DFT results

## α-LiAlO2 (space group R-3m, rhombohedral)
r2SCAN meta-GGA results
specific heat capacity at constant volume cV (T = 298 K): 1.02 kJ/(kg K)

## tetragonal CsIn3 (space group I-4m2, tetragonal)
r2SCAN meta-GGA results
specific heat capacity at constant volume cV (T = 298 K): 0.206 kJ/(kg K)

## TiAuIn (space group F-43m)
r2SCAN meta-GGA results
specific heat capacity at constant volume cV (T = 298 K): 0.198 kJ/(kg K)

## MnGa2O4 (space group I-4)
r2SCAN+U results
specific heat capacity at constant volume cV (T = 298 K): 0.509 kJ/(kg K)